We ran r2SCAN on the (101) surface plane of Rb₂VCl₄Br₂ (space group I4/mmm) (11.5-Å-thick slab) and found that its ionization energy is 6.1 eV.